amorphous indium gallium zinc oxide with an atomic ratio of In:Ga:Zn = 5:1:3, O atom (bonded to 2 In and 1 Zn; 2.90 Å from the defect) at an O vacancy holding one H (charge -1; as H on metal; the missing O was bonded to 4 In; nearest metals In at 1.7 Å, In at 1.8 Å, In at 2.2 Å, In at 2.4 Å and Zn at 3.2 Å) by HSE06 on r²SCAN geometries (remark: such values missed their lab check; a learned potential made the glass; it may ionize in a larger cell; metals trap two of the electrons, and in HSE06 such forms are almost never as stable as charge +1; the sign means little, as η is near 1) -> NQCC C_Q for ¹⁷O 4.66 MHz
amorphous indium gallium zinc oxide with an atomic ratio of In:Ga:Zn = 2:3:1, O atom (bonded to 1 In and 2 Ga; 2.94 Å from the defect) at interstitial H (charge -1; as a hydroxyl; nearest metals Zn at 2.4 Å, Ga at 2.6 Å, In at 2.7 Å, In at 2.8 Å and Ga at 3.0 Å) by HSE06 on r²SCAN geometries (remark: such values missed their lab check; a learned potential made the glass; it may ionize in a larger cell; metals trap two of the electrons, and in HSE06 such forms are almost never as stable as charge +1) -> NQCC C_Q for ¹⁷O 6.57 MHz